First-principles data

[optPBE-vdW] RuCo3 intermetallic [No. 187], (11-20) slab, 6.4 Å film (remark: doubtful: it includes the strain energy of another functional's geometry): surface energy per unit area = 2.64 J/m²
[r²SCAN+SOC] La2PbI2 [P-3m1], Y substituting for La, 1 in 14 (remark: doubtful: it includes the strain energy of another functional's geometry): substitutional energy = 0.37 eV